DFT results

HSE predicts that N on O's site next to N on O's site in HfO2 (Pca21) has a magnetic moment (q = +3) of 1 μ_B, a magnetic moment (q = +1) of 1 μ_B and a magnetic moment (q = -2) of 0 μ_B.